Simulation summary

At the r²SCAN+rVV10 level, Pd12Ag6Hg14Cd15S10 in P-4m2, tetragonal shows a formation energy per atom of -0.38 eV per atom.

According to r²SCAN+rVV10, RuO3 in Cmcm, orthorhombic has a formation energy per atom of -0.73 eV per atom.